Computed values

When tetragonal CoPtPdNi5 (P4/mmm) is calculated with r²SCAN, the magnetic moment is 0.76 μB per atom.